First-principles data

crystal & symmetry & case & functional & binding energy (positive if they attract) (Fermi level at mid-gap) [eV] & binding energy (positive if they attract) (Fermi level at the conduction band's bottom) [eV] & binding energy (positive if they attract) (between neutral defects) [eV] \\
\hline
hafnium(IV) oxide & Pca2$_1$ & nearest-neighbor $\mathrm{Al_{Hf}}$–$\mathrm{Zr_{Hf}}$ pair & HSE06 & 0.02 & -0.40 & 0.01 \\